First-principles data

formula, system, theory, remark, assigned motion's contribution to the vibrational band [%]
bare Si(001)-2×1, "band of the bend of SiH bonded to C and two Si (mixed with the C-Si stretch of SiH bonded to C and two Cl; skeletal bend at C bonded to four Si; the higher in wavenumber of 2 such; one mode per cell) at the reacting site after the step SiH2Cl2(g) → SiHCl2* + H* (at the two atoms of one dimer (bare Si and bare C)), 2.4 nm² cell", r²SCAN+rVV10, the product may have lower forms, 50
(0001) face of beta-Si3N4 carrying 6.0 NH2 sites and 6.0 NH sites per nm², "band of the twist of NH2 bonded to Hf and Si (the highest in wavenumber of 3 such; one mode per cell) at the reacting site after the step N-H* + HfBr4 → N-HfBr3* + HBr, 1.5 nm² cell", r²SCAN+rVV10, the product may have lower forms, 70
"hydroxylated monoclinic HfO2(-111), with 2.3 terminal OH and 2.3 bridging OH per nm²", "band of the twist of CH2 bonded to C and Ga (mixed with the rock of CH3 bonded to C; the higher in wavenumber of 2 such; one mode per cell) at the reacting site after the step O-H* + GaEt3 → O-GaEt2* + C2H6, 1.3 nm² cell", r²SCAN+rVV10, the product may have lower forms, 44
low-cristobalite SiO2(101) (single-silanol coverage: 4.9 nm⁻²), "band of the Si-Cl stretch of Cl bonded to Si (one mode per cell) at the reacting site after the step O-H* + SiMe3Cl → O-SiMe2Cl* + CH4, 1.6 nm² cell", r²SCAN+rVV10, "the product may have lower forms; less sure, as it couples to atoms that were held", 79